When Sn on Ga's site with added H near the interface of amorphous Al2O3 on β-Ga2O3(-201) (0.5 Å into the β-Ga2O3 from interface 1) is calculated with r2SCAN (remark: one site in one model; includes a wider rearrangement of the stack; not checked against measurements), the binding energy (positive if bound) relative to interstitial H 4.3 Å into the β-Ga2O3 (Fermi level at the CBM of β-Ga2O3) is 1.21 eV.